DFT results

formula  space group  functional  root-mean-square displacement of Zn along one axis at 298 K [Å]  root-mean-square displacement of Mo along one axis at 298 K [Å]  root-mean-square displacement of O along one axis at 298 K [Å]
ZnMo2O4  Fd-3m  r²SCAN+U  0.077  0.065  0.077